the gas-phase reaction PMe3 → PMe2 + Me by ωB97M-V//PBE0-D3(BJ) -> BDE at 298 K 313.6 kJ/mol, reaction Gibbs free energy at 298 K and 1 bar 262 kJ/mol, reaction Gibbs free energy at 500 K and 1 bar 227 kJ/mol, reaction Gibbs free energy at 700 K and 1 bar 192 kJ/mol
amorphous phase of In-Ga-Zn-O with 1:3:6 cation stoichiometry, Zn atom (neighbours O at 1.94, 1.96, 1.97 and 2.13 Å; nearest metal Ga at 2.79 Å; 2.54 Å from the defect) at interstitial H (charge +1; as a hydroxyl; nearest metals Zn at 2.5 Å, Zn at 2.5 Å, Zn at 2.5 Å, In at 2.6 Å and Zn at 3.1 Å) by r2SCAN ΔSCF (remark: not checked against measurements; a learned potential made the glass; without the cell's charged background, about 0.2 eV higher per unit of positive charge) -> Zn 2p BE shift vs. mean Zn BE of the defect-free film 0.15 eV
(2×1) Si(100) with F on every dimer atom, one each, etch step (*Si)2(*SiF)SiF + HF(g) → (*Si)(*SiF)SiF2 + *SiH (HF breaking the Si-Si back bond), simulation cell with a 1.18 nm² cross-section parallel to the surface by ωB97M-V//r2SCAN+rVV10 with a CCSD(T) cluster correction (remark: not checked against measurements) -> adsorption energy of the reactant in the initial state, negative when bound -0.37 eV, reaction energy ΔEr from the isolated reactants to the product -0.73 eV
wurtzite Al0.75Sc0.25N doped with 25% Ga on the cation sites, zero external stress, random alloy modelled by one Al24Sc12Ga12N48 SQS by DFT (LDA) (remark: the same calculation in r2SCAN+rVV10 missed its lab check) -> in-plane optical dielectric constant (perpendicular to c) 5.43, out-of-plane optical dielectric constant (parallel to c) 5.66
NH2/NH-terminated amorphous Si3N4 (4.3 NH2/nm², 4.3 NH/nm²), reaction N-H* + SiHCl3 → N-SiHCl2* + HCl, lateral cell area 1.16 nm², under 10 Pa of gas by transition-state theory on HSE06-D3(BJ)//r2SCAN+rVV10 (remark: r2SCAN+rVV10 missed its lab check on sticking probabilities; its edge-sharing tetrahedra may be unusually reactive; one patch of a glass that a learned potential made; the adsorbed by-product has given its proton to another atom; the slab has a lower form) -> log10 kr (reverse reaction, kr in s⁻¹) at 250 °C 7.4
SiFCH3/Ru(0001) adsorption system by rev-vdW-DF2 -> q_Bader(ads) 0.27 e, ΔΦ_ads at an area of 1.02 nm² per adsorbate -0.22 eV, highest adsorbate normal-mode frequency (harmonic approximation) 3030 1/cm
Pt2Al3 (#164), off-center N on Pt's site by DFT-r2SCAN -> relaxation volume in a 180-site supercell -2.9 Å^3, shortest defect–Al distance 1.85 Å, off-center displacement of the N defect atom 1.23 Å, Bader charge on the N point-defect atom -2.49 e
amorphous Ga2O3 by DFT-HSE06 (remark: a learned potential made the glass; this method's gaps are too narrow, to judge by measurements; larger cells give narrower gaps) -> calculated band gap counting localized tail states as band states 3.57 eV
LuOs2Si2 (#139), r2SCAN-optimized geometry by LAK + Boltzmann transport with a constant relaxation time (remark: the same calculation in r2SCAN missed its lab check on Hall coefficients for a constant mean free path) -> ordinary low-field Hall coefficient RH for B ∥ a at 295 K (negative for electrons) 1.61 ×10⁻¹⁰ m³/C, initial slope dρ_H/dB of the ordinary Hall resistivity at 295 K for B ∥ c (negative if electron-like) 3.13 ×10⁻¹⁰ m³/C, 295 K ordinary Hall coeff. (low field, avg. over directions, − for electrons, + for holes) 2.12 ×10⁻¹⁰ m³/C
Ta2Si (#140), antisite disorder, chemical long-range order 0.74 on a scale from 0 for random to 1 for ordered, stationary atoms, mean over directions by LDA + Kubo-Greenwood on PBEsol geometries (remark: not checked against measurements; spin-orbit coupling, which is left out, would probably raise it) -> electrical resistivity in the T → 0 limit 148 μΩ cm
Ta2Se8I (#97), r2SCAN-optimized geometry by LAK + Boltzmann transport with a constant mean free path (remark: the same calculation in r2SCAN missed its lab check; without dispersion, so weakly bound layers or chains may lie too far apart; the mean Hall coefficient's sign depends on the scattering that is assumed; may not be converged; so anisotropic that a polycrystal's value can lie far from the mean; numerically unsure, as it hardly conducts in one direction) -> apparent carrier concentration from the magnitude of the mean Hall coefficient at 295 K 0.0582 ×10²² cm⁻³
H at the coincidence interface of Ir(111) with two sheets of graphene, 1 solute atom/0.83 nm², supercell matching 13:16 surface cells, rotation θ = 13.9°, ε(graphene) = -0.5%, -0.5% by r2SCAN+rVV10 (remark: not checked against measurements; an idealized interface, with no sites tried inside the graphene) -> free-surface segregation energy from an interstitial site in bulk Ir (negative if bound) (solute on the graphene fracture surface) 0.45 eV
a-InGaZnO4 obtained at a quenching rate of 3 K ps⁻¹, Zn atom (bonded to 5 O at 1.94 to 2.39 Å), quenched structure 1, no defects by HSE06 on r2SCAN geometries (remark: such values missed their lab check; a learned potential made the glass) -> ⁶⁷Zn C_Q -19.8 MHz
0.25 ML O(fcc)/Ir(111)-(2×2), W atom (bonded to 5 Cl, and to O of the surface) of intact adsorbed WCl5, adsorbed at a surface density of 0.98 × 10¹⁴ per cm² by RPBE ΔSCF on r2SCAN+rVV10 geometries (remark: its lab check passed, but had no case like this; its calibration, in a metal, may not carry over; a bond of the surface opens; less sure for a transition metal in a compound) -> W 4f7/2 binding energy (referenced to the Fermi level, calibrated to one measured line) 33.09 eV
amorphous SiO2 with a surface OH density of 4.1 nm⁻², band of the skeletal bend at N bonded to two C and Hf (mixed with the skeletal bend at Hf bonded to two N and two O; 2 modes per cell) at the reacting site after the step O-H* + O-Hf(NEtMe)3* → (O)2Hf(NEtMe)2* + HNEtMe (earlier: Hf(NEtMe)4 binds at O-H and loses NEtMe as HNEtMe), cell covering 1.5 square nanometres by rev-vdW-DF2 (remark: such values missed their lab check in r2SCAN+rVV10; one small patch, and a learned potential made the glass; the product may have lower forms) -> intensity-weighted average harmonic wavenumber 421 1/cm
the Al vacancy on Al-terminated D022 Al3Ti(110), ideal cut, lowest-energy termination by RPBE (remark: not checked against measurements; uses lower magnetic states in which it wasn't relaxed) -> effective formation energy E_f,eff at T = 300 °C, referenced to the stoichiometric bulk 1.27 eV
gas-phase abstraction Ru(CH2CHCHCH2)(PhEt) + H → Ru(cyclo[C(CHCH3)CHCHCHCHCH])(CH2CHCHCH2) + H2, PhEt: ethylbenzene by PBE0-D3(BJ)//ωB97X-D3(BJ) (remark: the same calculation in ωB97M-V missed its lab check on activation energies) -> enthalpy of the doublet transition state relative to the separated reactants at 298 K 5.7 kJ/mol
the gas-phase ligand exchange ScCl3 + SiH2I2 → ScCl2I + SiH2ClI by ωB97M-V//ωB97X-D3(BJ) -> Eckart tunneling coefficient of the highest-lying transition state at 100 °C 1, Eckart tunneling coefficient of the highest-lying transition state at 200 °C 1, Eckart tunneling coefficient of the highest-lying transition state at 300 °C 1, Eckart tunneling coefficient of the highest-lying transition state at 400 °C 1
self-localized holes in the peroxide configuration (q = +2) in an amorphous Ga-Zn-O network with 2 Ga to every 1 Zn, localized within a few Å of an O site at the valence band maximum, originally coordinated by one Ga (1.86 Å) and two Zn (1.88, 2.00 Å) by DD-PBE0 (remark: a learned potential made the glass; not checked against measurements, and a related check on crystals missed; a single hole may be bound too weakly; one site in one model; includes a lasting rearrangement of the glass; a lower form of another sort isn't counted) -> correlation energy U including structural relaxation -0.22 eV
hydroxylated (0001) surface of α-Al2O3 at a bridging OH coverage of 15.3 nm⁻², band of the bend of OH bonded to two Al (the 3rd highest in wavenumber of 4 such; 2 modes per cell) at the reacting site before the step O-H* + SiMe3Cl → O-SiMe3* + HCl, cell covering 1.4 square nanometres by DFT-PBEsol (remark: not checked against measurements; less sure, as it couples to atoms that were held) -> per-cell infrared absorption intensity for light polarized normal to the surface 5.1 km/mol
wurtzite GaN doped with 25% Dy on the cation sites, zero external stress, random alloy modelled by one Ga36Dy12N48 SQS by DFT-HSE06 (remark: the same calculation in r2SCAN+rVV10 missed its lab check) -> in-plane optical dielectric constant (perpendicular to c) 5.55, out-of-plane optical dielectric constant (parallel to c) 5.62
bare W(110) surface relative to amorphous SiO2 with 4.1 OH nm⁻², initial uptake of HfI4 after the inhibitor acetic acid (100 Pa; a layer with a one-molecule gap in each cell wherever it stays), precursor partial pressure 10 Pa by transition-state theory on rev-vdW-DF2//r2SCAN+rVV10 (no better than guessing on published processes) (remark: this method missed its lab check on sticking probabilities; first steps on ideal surfaces, not a film's selectivity; one patch of a glass that a learned potential made; the limits are for a further step that takes 1 s or no time; the reference surface relaxed to a lower form; the slab has a lower form; this approach missed its lab check on selectivity; uptake on SiO2 may be too high; uptake on W(110) is rough) -> log10 uptake-rate ratio, W(110) over SiO2, at 150 °C (lower bound) -32.8, log10(uptake rate on W(110) / uptake rate on SiO2) at 150 °C, upper limit -21.3
dissociation of adsorbed Al(C2H5)Cl2 into adsorbed AlCl2 and C2H5 on the Al-terminated RuAl(100) surface by RPBE//rev-vdW-DF2 (remark: this method puts whole depositions too far uphill) -> ΔrE for separately adsorbed species 0.55 eV
Be4B (#129), r2SCAN-optimized geometry by HSE06 + Boltzmann transport with a constant mean free path (remark: the same calculation in r2SCAN missed its lab check; so anisotropic that a polycrystal's value can lie far from the mean) -> apparent carrier concentration from the magnitude of the mean Hall coefficient at 295 K 9.20 ×10²² cm⁻³, Hall mobility at 295 K normalized to a 1 nm mean free path 0.477 cm²/Vs
clean Mo(110), S atom (in CH3OS; bonded to O and C, and to 2 Mo of the surface) of reacted MeSO3H (split into CH3OS (on Mo), O (on Mo) and OH (on Mo)), adsorbed at a surface density of 0.89 × 10¹⁴ per cm² by RPBE ΔSCF on r2SCAN+rVV10 geometries (remark: not checked against measurements; other products may be lower) -> core-level S 2p3/2 binding-energy shift (relative to S bonded to 3 O and C in gaseous MeSO3H, after adding the adsorbate-free surface's work function) -5.73 eV
monoclinic ZrO2 (P21/c), F on O's site, charge 0, spin 1/2, on the O site with 3 Zr at a mean 2.09 Å, about C1 symmetry, nucleus: Zr with 7 O at 2.08 to 2.27 Å, 3.25 Å from the atom with the most spin by PBEsol on HSE06 geometries (remark: hardly checked against measurements for such a metal; the orbital term is left out, and may be large; the isotropic part lacks core polarization) -> anisotropic component (A∥ − A_iso)/2 of the ⁹¹Zr hyperfine tensor -5.76 MHz
an isolated pair of neutral Lu and Pt atoms, lowest electronic state found, head-on collision, by centre-of-mass energy by scalar-relativistic Hartree-Fock (remark: not checked against measurements; lacks spin-orbit coupling, which matters here) -> apsis of the collision at 1 eV 1.894 Å, apsis of the collision at 3 eV 1.825 Å, apsis of the collision at 10 eV 1.665 Å, apsis of the collision at 30 eV 1.458 Å, apsis of the collision at 100 eV 1.210 Å
gas-phase reaction [Ge(OMe)2]2 → 2 Ge(OMe)2 by a collision-limit estimate on ωB97M(2)//PBE0-D3(BJ) (remark: not checked against measurements) -> log10 of an upper bound on the high-pressure rate constant in s⁻¹ at 200 °C 8.2, log10 of an upper bound on the high-pressure rate constant in s⁻¹ at 300 °C 10.2, log10 of an upper bound on the high-pressure rate constant in s⁻¹ at 400 °C 11.6
amorphous phase of In-Ga-Zn-O with 2:1:2 cation stoichiometry, O atom (bonded to 1 In, 1 Ga and 1 Zn at 1.86 to 2.11 Å), quenched structure 4, no defects by HSE06 on r2SCAN geometries (remark: such values missed their lab check; a learned potential made the glass) -> ¹⁷O quadrupolar coupling constant C_Q 4.99 MHz
4H-SiC (P63mc), Li on Si's site, on the 2a site with 4 C neighbours at a mean 1.88 Å by DFT-HSE06 -> dNN(Li–C) at q = -2 2.00 Å, off-centre displacement of the Li atom at charge -2 0.11 Å, dNN(Li–C) at q = -3 2.05 Å, off-centre displacement of the Li atom at charge -3 0.01 Å
MgO (#225), Br substitutional on O (BrO), q = +1, without phonon-carrier scattering by PBEsol (partly with r2SCAN force constants) + T-matrix and Boltzmann transport (remark: the same calculation in r2SCAN missed its lab check on dopants that give free carriers; the defect's scattering is probably a little low) -> lattice thermal conductivity at 300 K for a defect concentration of 1 × 10¹⁷ cm⁻³ 54.2 W/(m·K), 300 K lattice thermal conductivity at a defect density of 1E18 cm-3 53.9 W/(m·K), lattice thermal conductivity κl (300 K, 1e19 defects/cm³) 51.0 W/(m·K), lattice thermal conductivity at 300 K for a defect concentration of 1 × 10²⁰ cm⁻³ 37.6 W/(m·K), phononic thermal conductivity at 300 K with 1 × 10²¹ defects per cubic centimetre 17.7 W/(m·K)
Ga-Zn-O in the amorphous phase (Ga:Zn at. ratio 1:1), Ga atom (neighbours O at 1.82, 1.84, 1.84 and 1.88 Å; nearest metal Zn at 3.01 Å; 4.8 Å from the defect) at an O vacancy (charge +1; the missing O was bonded to 2 Ga and 1 Zn; nearest metals Ga at 1.8 Å, Zn at 2.2 Å, Ga at 2.9 Å, Zn at 2.9 Å and Ga at 3.2 Å) by DFT-r2SCAN (remark: a learned potential made the glass; this form is never the stable one in HSE06) -> l = 0 component of the spin population in the atom's PAW augmentation sphere 0.003 electrons, p contribution to the atom's net spin in its projector augmented-wave (PAW) sphere 0.003 electrons, d-orbital spin population in the atom's PAW sphere 0.002 electrons